DFT results

compound; symmetry; functional; resistivity times mean free path [10⁻¹⁶ Ω m²]; resistivity times mean free path, along the best axis [10⁻¹⁶ Ω m²]; resistivity times mean free path, along the worst axis [10⁻¹⁶ Ω m²]; spin polarisation of the current, negative for the minority spin [%]
ScNiGe; Pnma; r2SCAN; 16.9; 10.6; 30.7; 0.00
MoFeSi (molybdenum iron silicide); Pnma; r2SCAN; 25.4; 15.1; 61.2; 0.00
Ho₂Ir₂Si (holmium iridium silicide); C2/c; r2SCAN; 20.2; 14.0; 27.4; 0.00
TaNiAs (tantalum nickel arsenide); Pnma; r2SCAN+rVV10; 49.9; 45.9; 52.5; 0.00
V₆Mo₅Fe intermetallic; Immm; r2SCAN; 8.5; 7.3; 9.7; -24
shandite Co₃Sn₂S₂; -; r2SCAN; 65.4; 64.2; 67.8; 100
ScMgIn intermetallic; P6̄2m; r2SCAN+rVV10; 64.8; 42.5; 88.0; 0.00
Ti2NiB2; Cmmm; r2SCAN+rVV10; 11.0; 8.0; 28.4; 0.00
SbTeSe₃; P2₁/m; r2SCAN+rVV10; 31.4; 21.6; 113.2; 0.00
zeta-Ti₄N₃; -; r2SCAN; 13.7; 11.3; 15.2; 0.00
La₂Al₃Sn intermetallic; Pmm2; r2SCAN; 24.5; 20.7; 31.7; 0.00
Sc5As2Se4; C2/m; r2SCAN+rVV10; 31.8; 27.2; 35.8; 0.00
Ti₈ON₇; Fm3̄m; r2SCAN; 11.4; 11.4; 11.4; 0.00
Sr2Zn2Al; Immm; r2SCAN; 16.9; 10.6; 33.0; 0.00
TiTaN₂ (titanium tantalum nitride); R3̄m; r2SCAN; 5.5; 5.3; 5.9; 0.00
Nb₈Fe intermetallic; Fmmm; r2SCAN+rVV10; 10.8; 10.2; 11.4; 0.00
NbV₂B₄ (niobium vanadium boride); Immm; r2SCAN; 10.4; 8.5; 11.8; 0.00
AlTi₃N₂ MAX phase; -; r2SCAN; 19.0; 15.9; 31.4; 0.00
Y2CuGe4; Amm2; r2SCAN+rVV10; 22.2; 16.7; 50.5; 0.00
Fe₁₃Ge₂ (iron germanide); P1̄; r2SCAN; 14.3; 13.2; 15.6; 65
Sc₄SbTe₃; I4/mmm; r2SCAN+D4; 16.9; 13.3; 36.3; 0.00